When AlGaIr2 (P4/mmm, no. 123) is calculated with PBEsol, the softest optical mode frequency at q = 0 (negative if unstable) is 90.97 1/cm, the phonon-limited in-plane resistivity ρab at 300 K is 8.233 μΩ cm, the e-ph resistivity at 300 K (I ∥ c) is 9.633 μΩ cm, the EPC constant λ is 0.168 and the conduction-electron mean free path at 300 K is 32.47 nm.

When GaAlP2 (R3m) (+1.5% biaxial strain in the (0001) plane) is calculated with PBEsol, the softest optical mode frequency at q = 0 (negative if unstable) is 90.59 1/cm.